Computed values

| formula | space group | case | theory | mean nearest-neighbour distance [Å] | smallest first-neighbour distance of bismuth [Å] | first-shell Bi bond distance (max.) [Å] |
|---|---|---|---|---|---|---|
| monoclinic BiNaO2 | C2/c | +1.5% uniaxial strain along [001], other dimensions held | DFT (PBE) | 2.226 | 2.140 | 2.407 |